We ran r²SCAN+rVV10 on an Al2=O• dangling bond near the a-Al2O3/1L MoS2 interface (1.2 Å into the amorphous Al2O3 from interface 1, total charge 0, reaction: O-H → bare O + H on a nearby anion) (remark: one path at one site in one model; the end is hardly a minimum; not checked against measurements) and found that its reverse energy barrier is 0.02 eV and its reaction energy is 0.09 eV.
When O vacancy close to the Ge(001)/GeO2 interface (1.9 Å into the amorphous GeO2 from interface 1, total charge 0, reaction: Ge-Ge + H2O → Ge-OH + H-Ge) is calculated with HISS (remark: one path at one site in one model; may include a change elsewhere in the stack; more than one step, with one saddle converged; the products have a lower arrangement; not checked against measurements), the reverse energy barrier is 1.16 eV.